compound	system	method	remark	¹⁷O quadrupolar coupling constant C_Q [MHz]
low-density amorphous InGaZnO4 (4.75 g/cm³)	O atom (bonded to 1 In and 2 Zn at 1.87 to 2.05 Å), quenched, defect-free, sample ID 3	r2SCAN with semicore states	such values missed their lab check; a learned potential made the glass	5.14